hexagonal Zr3IrNi2Zn3(10-10) surface [P-62m, #189] (18.3 Å film) was studied in DFT (r2SCAN), where its mean nearest-neighbour (NN) spacing equals 2.578 Å, its vertical distance between the film's topmost and bottommost nuclei equals 16.65 Å and its shortest interatomic contact equals 2.478 Å.
Within PBE0, Al_Mo (site 2 of 2) in rhombohedral WMoS4 [R3m, #160] (16.7% Al) (remark: doubtful: the moment doesn't fit the electron count, so bands are partly filled on this k-mesh) is found to have a calculated energy separation between the highest filled and lowest empty states of 0.000 eV, a total magnetization of the cell of 0.778 Bohr magnetons and a largest on-site spin moment of 0.201 Bohr magnetons.
Within DFT-LDA, neutral V_H in orthorhombic Cs2PdH2 [Pnnm, #58] (30-atom cell) is found to have a total magnetization of the cell of 1.001 Bohr magnetons.
tetragonal TaCo8 [I4/mmm, #139] was studied in EAM (force field) (remark: without LO-TO splitting), where its highest optical phonon frequency at Γ equals 270 cm⁻¹.